Calculated properties

- hexagonal delafossite ScCuO2: PBEsol lowest optical phonon at the zone centre (negative if imaginary) 50.26 cm⁻¹, mean electronic relative permittivity 6.104, long-wavelength refractive index (mean over directions) 2.471, birefringence (extraordinary less ordinary index) -0.164
- Ge1 Si2 (space group #12), biaxial ε∥ = -3%, (001) plane: PBEsol lowest optical phonon at the zone centre (negative if imaginary) 89.66 cm⁻¹
- BaGeSi (space group R3m): PET-OMAD-S (machine-learned potential) lowest optical phonon at the zone centre (negative if imaginary) 85.54 cm⁻¹
- ordered ZnSe0.4Te0.6 (space group #119): PBE lowest optical phonon at the zone centre (negative if imaginary) 40.85 cm⁻¹
- 3C-SiC (space group F-43m), -1.5% uniaxial strain along [001]: PET-OMAD-S (machine-learned potential) lowest optical phonon at the zone centre (negative if imaginary) 783.1 cm⁻¹
- ordered KCl0.5Br0.5 (space group #12), shear strain of +6.75% between the [100] and [010] directions: PBEsol lowest optical phonon at the zone centre (negative if imaginary) 55.30 cm⁻¹, mean electronic relative permittivity 2.506, long-wavelength refractive index (mean over directions) 1.583
- Ti2InC MAX phase, external pressure of 9 GPa: CHGNet 0.3.0 (machine-learned potential) lowest optical phonon at the zone centre (negative if imaginary) 51.94 cm⁻¹
- S4 Sn1 Ti1 (space group #82), ε = +3% along [001], all other strain components zero: LDA lowest optical phonon at the zone centre (negative if imaginary) 67.74 cm⁻¹
- Al1 La1 Te3 (space group #119): PBEsol lowest optical phonon at the zone centre (negative if imaginary) 14.66 cm⁻¹
- ordered Zr0.5Ti0.5CoBi (space group #115), at the lattice parameters of ZrTiCo2Sb2: r²SCAN lowest optical phonon at the zone centre (negative if imaginary) 81.00 cm⁻¹
- TaTe4 (tantalum tetratelluride) (space group #124): PBEsol lowest optical phonon at the zone centre (negative if imaginary) 53.19 cm⁻¹
- LiGaOTe (space group P3m1): SevenNet-l3i5 (machine-learned potential) lowest optical phonon at the zone centre (negative if imaginary) -70.01 cm⁻¹
- Ge3Si (space group C2/m): MACE-MPA-0 (machine-learned potential) lowest optical phonon at the zone centre (negative if imaginary) 74.40 cm⁻¹
- ordered SrHf0.5Zr0.5O3 (space group #225): r²SCAN lowest optical phonon at the zone centre (negative if imaginary) -174.1 cm⁻¹
- Ca1 O6 Pb1 Zr2 (space group #65): r2SCAN+rVV10 lowest optical phonon at the zone centre (negative if imaginary) -113.3 cm⁻¹
- Ca1 H2 O2 (space group #164), biaxial ε∥ = -0.75%, (0001) plane: PBE+D3(BJ) lowest optical phonon at the zone centre (negative if imaginary) 253.1 cm⁻¹, mean electronic relative permittivity 2.743, long-wavelength refractive index (mean over directions) 1.656, birefringence (extraordinary less ordinary index) -0.062; vs measured: unstrained Ca1 H2 O2 (P-3m1): refractive index = 1.574 (at 589 nm); unstrained Ca1 H2 O2 (portlandite, P-3m1): size of the birefringence = 0.029 (optically negative)